amorphous Hf78Y22 oxynitride with 33% N by r²SCAN (remark: a learned potential made the glass) → static dielectric constant 22.0
a-Zr₀.₇Y₀.₂₁Hf₀.₀₉O₁.₆₇₆N₀.₁₄₆ by r²SCAN (remark: a learned potential made the glass) → static dielectric constant 23.9
amorphous Al74Y15Ti11 oxide by r²SCAN (remark: a learned potential made the glass) → static dielectric constant 12.0
amorphous Sb46S54 by r²SCAN (remark: a learned potential made the glass) → static dielectric constant 18.5
a-In2O3-WO3-Al2O3 (23 mol% WO3 and 5.3 mol% Al2O3, balance In2O3) by r²SCAN (remark: a learned potential made the glass) → static dielectric constant 16.7
a-Si0.67B0.33O1.06N0.52 by r²SCAN (remark: a learned potential made the glass) → static dielectric constant 4.72
a-SiO2-Al2O3-La2O3 (molar ratio 75.8:14.9:9.3) by r²SCAN (remark: a learned potential made the glass) → static dielectric constant 7.59
amorphous Hf62La38 oxide by r²SCAN (remark: a learned potential made the glass) → static dielectric constant 22.1